Calculated properties

Q: What does PBEsol+D3 give for Ag$_3$AsO$_4$ (R3c) (remark: doubtful: it includes the strain energy of another functional's geometry)?
A: The ΔE$_f$ is -0.59 eV per atom.
In the lab, Ag3AsO4 (P-43n) shows a formation enthalpy of -634.29 kJ/mol (298.15 K).

Q: What does optB88-vdW give for Ti6Ir7Al16 (Fm-3m) (remark: doubtful: it includes the strain energy of another functional's geometry)?
A: The ΔE$_f$ is -0.76 eV per atom.

Task: estimate the MACE-MPA-0 (machine-learned potential) result for ZrCoHg (P-62m).
Answer: ΔE$_f$ -0.11 eV per atom

Task: estimate the LDA result for MoTa$_2$ (P$\bar{3}$m1) (remark: doubtful: it includes the strain energy of another functional's geometry).
Answer: ΔE$_f$ -0.10 eV per atom

Q: What does PET-OMat-S (machine-learned potential) give for Co$_3$Nb$_4$ (P6/mmm)?
A: The ΔE$_f$ is -0.12 eV per atom.

Task: estimate the PBEsol result for Mg6Y6Rh2Ag2ZnAu (P-6).
Answer: ΔE$_f$ -0.47 eV per atom

Q: What does OFR2 give for Cr$_2$CaB$_6$ (Immm)?
A: The ΔE$_f$ is -0.45 eV per atom.

Task: estimate the PBEsol result for InRb$_2$Br$_5$ (P4/mmm).
Answer: ΔE$_f$ -1.44 eV per atom

Task: estimate the MACE-MPA-0 (machine-learned potential) result for Fe3NiGa12 (Amm2).
Answer: ΔE$_f$ -0.23 eV per atom

Task: estimate the r²SCAN+rVV10 result for RbNa2Bi (Pmmn).
Answer: ΔE$_f$ -0.49 eV per atom

Task: estimate the r²SCAN result for CoNiTe4 (C2/m) (remark: doubtful: it includes the strain energy of another functional's geometry).
Answer: ΔE$_f$ -0.20 eV per atom

Task: estimate the PBEsol result for Bi$_2$CoHf$_4$ (I4/mcm).
Answer: ΔE$_f$ -0.36 eV per atom